a-InZnO (In:Zn = 1:1), 12 O atoms (those within 4 Å of the defect) at an O vacancy (charge 0; the missing O was bonded to 2 In and 2 Zn; nearest metals Zn at 1.7 Å, In at 1.8 Å, In at 2.1 Å, Zn at 2.3 Å and Zn at 3.0 Å) by r²SCAN (remark: not checked against measurements; a learned potential made the glass) -> mean initial-state O 1s binding-energy shift (relative to the same atoms without the defect) 0.08 eV
amorphous indium gallium zinc oxide with an atomic ratio of In:Ga:Zn = 1:1:2, 13 O atoms (those within 4 Å of the defect) at an O vacancy holding one H (charge +1; as H on metal; the missing O was bonded to 1 Ga and 2 Zn; nearest metals Ga at 1.9 Å, Zn at 1.9 Å, Zn at 2.5 Å, Ga at 3.3 Å and Zn at 3.4 Å) by r²SCAN (remark: not checked against measurements; a learned potential made the glass; without the cell's charged background, about 0.2 eV higher per unit of positive charge) -> mean initial-state O 1s binding-energy shift (relative to the same atoms without the defect) 0.24 eV
amorphous indium gallium zinc oxide with an atomic ratio of In:Ga:Zn = 2:3:1, 13 O atoms (those within 4 Å of the defect) at an O vacancy (charge 0; the missing O was bonded to 1 In, 2 Ga and 1 Zn; nearest metals In at 1.6 Å, Ga at 1.7 Å, Ga at 2.3 Å, Zn at 2.8 Å and Ga at 3.4 Å) by r²SCAN (remark: not checked against measurements; a learned potential made the glass) -> mean initial-state O 1s binding-energy shift (relative to the same atoms without the defect) -0.01 eV
amorphous indium gallium zinc oxide with an atomic ratio of In:Ga:Zn = 1:3:6, 12 O atoms (those within 4 Å of the defect) at an O vacancy (charge +2; the missing O was bonded to 1 Ga and 2 Zn; nearest metals Zn at 2.3 Å, Zn at 2.4 Å, Zn at 2.9 Å, Ga at 3.0 Å and Ga at 3.1 Å) by r²SCAN (remark: not checked against measurements; a learned potential made the glass; includes a lasting rearrangement of the glass; without the cell's charged background, about 0.2 eV higher per unit of positive charge) -> mean initial-state O 1s binding-energy shift (relative to the same atoms without the defect) 0.21 eV